{"compound": "one NO molecule on free-standing monolayer h-BN with a ten-atom hole (two fused rings) whose 8 rim atoms each carry one H", "system": "the relaxed defect's two sides differ, and one is called the upper, in its physisorption well on the way out below", "method": "r2SCAN+rVV10", "N-O bond length in the molecule [Å]": 1.157, "largest displacement of an atom of the sheet [Å]": 0.16, "net spin moment [μB]": 1}